SCAN gives Al4InP4Sb [I-4] (remark: doubtful: it includes the strain energy of another functional's geometry) an energy of mixing from In5P4Sb and Al5P4Sb in the I-4 structure of 4.448 meV/atom.